Computed values

Calculations on Cs3RbOs2O8 (space group P-3m1) with r2SCAN meta-GGA yield an electron mass (in the ab plane) of 12 m_e and an electron mass (along c) of 42 m_e.

Calculations on orthorhombic Na₂TmReN₄ (space group No. 31) with r2SCAN meta-GGA yield an electron mass (along a) of 1.8 m_e, an electron mass (along b) of 3.2 m_e and an electron mass (along c) of 3.3 m_e.

Calculations on monoclinic CsBa₂MoF₈ (space group No. 10) with r2SCAN+U yield an electron mass (at 16° from the normal to the ab plane) of 0.54 m_e and an electron mass (across that direction) of 0.66 m_e.

Calculations on rhombohedral CsLiTlSb (space group No. 160) with r2SCAN+rVV10 yield an electron mass (in the ab plane) of 0.30 m_e and an electron mass (along c) of 0.46 m_e.

Calculations on orthorhombic Pb₃O₂I₂ (space group No. 62) with r2SCAN+rVV10 yield an electron mass (along c) of 0.53 m_e, an electron mass (along b) of 0.57 m_e and an electron mass (along a) of 1.8 m_e.

Calculations on rhombohedral CaAl₂O(BO₃)₂ (space group No. 155) with r2SCAN meta-GGA yield an electron mass (in the ab plane) of 0.58 m_e and an electron mass (along c) of 0.50 m_e.

With r2SCAN meta-GGA, we obtain for BaAmF5 (space group C2/c) an electron mass (at 2° from the normal to the bc plane) of 26 m_e.

Calculations on tetragonal K₂CaH₄ (space group No. 139) with r2SCAN meta-GGA yield an electron mass (in the ab plane) of 0.68 m_e and an electron mass (along c) of 17 m_e.

With r2SCAN+rVV10, we obtain for monoclinic Cs₂YP₂S₇ (space group No. 5) an electron mass (along b) of 0.49 m_e, an electron mass (at 5° from the normal to the ab plane) of 2.0 m_e and an electron mass (at 5° from a) of 6.4 m_e.

With r2SCAN+U, we obtain for monoclinic Rb₃CeAc₂O₆ (space group No. 12) an electron mass (at 2° from [101]) of 0.54 m_e, an electron mass (along b) of 0.57 m_e and an electron mass (at 5° from [10−1]) of 0.59 m_e.

With r2SCAN+U, we obtain for monoclinic Sr₂W₃O₁₀ (space group No. 12) an electron mass (at 2° from the normal to the bc plane) of 0.92 m_e, an electron mass (along b) of 1.9 m_e and an electron mass (at 2° from c) of 4.5 m_e.

With r2SCAN meta-GGA, we obtain for rhombohedral AgInS₂ (space group No. 166) an electron mass (in the ab plane) of 0.33 m_e and an electron mass (along c) of 0.45 m_e.

Calculations on rhombohedral FrK₂Au₃Sb₂ (space group No. 166) with r2SCAN+rVV10 yield an electron mass (in the ab plane) of 0.19 m_e and an electron mass (along c) of 0.47 m_e.

With r2SCAN meta-GGA, we obtain for CdZn4S5 (space group P3m1) an electron mass (in the ab plane) of 0.23 m_e and an electron mass (along c) of 0.46 m_e.

With r2SCAN meta-GGA, we obtain for monoclinic CaSeO₃ (space group No. 11) an electron mass (at 19° from [10−1]) of 1.2 m_e, an electron mass (along b) of 1.9 m_e and an electron mass (at 5° from [101]) of 4.8 m_e.

Calculations on monoclinic TaC₁₀N₂H₁₀Cl₄ (space group No. 12) with r2SCAN+rVV10 yield an electron mass (at 28° from [101]) of 6.4 m_e and an electron mass (along b) of 9.8 m_e.

With r2SCAN meta-GGA, we obtain for YZn3P3 (space group P63/mmc) an electron mass (in the ab plane) of 0.40 m_e and an electron mass (along c) of 1.4 m_e.

Calculations on triclinic C₉H₁₆ClNO₅ (space group No. 2) with r2SCAN+rVV10 yield an electron mass (at 10° from the normal to the bc plane) of 1.3 m_e and an electron mass (at 5° from b) of 4.1 m_e.

Calculations on Na2Mn2O3 (space group P43212) with r2SCAN+U yield an electron mass (in the ab plane) of 0.48 m_e and an electron mass (along c) of 0.47 m_e.

With r2SCAN meta-GGA, we obtain for orthorhombic Li₂MgH₄ (space group No. 55) an electron mass (along c) of 0.35 m_e, an electron mass (along a) of 0.54 m_e and an electron mass (along b) of 0.63 m_e.

Calculations on trigonal InAlTeO₆ (space group No. 163) with r2SCAN meta-GGA yield an electron mass (in the ab plane) of 0.30 m_e and an electron mass (along c) of 0.33 m_e.

With r2SCAN meta-GGA, we obtain for monoclinic Na₂Ba₂SrAl₄F₂₀ (space group No. 14) an electron mass (at 6° from a) of 0.54 m_e, an electron mass (at 6° from the normal to the ab plane) of 0.58 m_e and an electron mass (along b) of 0.65 m_e.

With r2SCAN+rVV10, we obtain for tetragonal AcCuCl₄ (space group No. 88) an electron mass (in the ab plane) of 0.91 m_e and an electron mass (along c) of 2.8 m_e.

With r2SCAN+rVV10, we obtain for K3DyY2Se6 (space group C2/m) an electron mass (along a) of 0.47 m_e, an electron mass (along b) of 0.47 m_e and an electron mass (normal to the ab plane) of 0.73 m_e.

With r2SCAN+rVV10, we obtain for orthorhombic LaI₃ (space group No. 63) an electron mass (along a) of 1.3 m_e, an electron mass (along b) of 1.5 m_e and an electron mass (along c) of 1.5 m_e.

With r2SCAN+rVV10, we obtain for tetragonal KSbBr₆ (space group No. 84) an electron mass (in the ab plane) of 1.0 m_e and an electron mass (along c) of 0.75 m_e.

Calculations on orthorhombic NiSbO(PO₄)₂ (space group No. 62) with r2SCAN+U yield an electron mass (along b) of 3.7 m_e, an electron mass (along a) of 5.2 m_e and an electron mass (along c) of 5.6 m_e.

With r2SCAN meta-GGA, we obtain for trigonal ErYO₂(CN₂) (space group No. 156) an electron mass (in the ab plane) of 0.62 m_e and an electron mass (along c) of 1.4 m_e.

Calculations on monoclinic RbCuRuCl₆ (space group No. 5) with r2SCAN+rVV10 yield an electron mass (along [101]) of 12 m_e, an electron mass (at 7° from [10−1]) of 23 m_e and an electron mass (along b) of 26 m_e.

With r2SCAN+U+rVV10, we obtain for monoclinic MnIF (space group No. 14) an electron mass (along b) of 4.6 m_e and an electron mass (along c) of 6.1 m_e.

Calculations on triclinic C₁₅H₁₈N₂O₃ (space group No. 2) with r2SCAN+rVV10 yield an electron mass (at 4° from [1−10]) of 4.0 m_e and an electron mass (at 4° from c) of 29 m_e.

With r2SCAN meta-GGA, we obtain for monoclinic Rb₂H₂P₂O₆·2H₂O (space group No. 14) an electron mass (at 15° from [10−1]) of 0.74 m_e, an electron mass (along b) of 0.85 m_e and an electron mass (at 26° from [101]) of 1.2 m_e.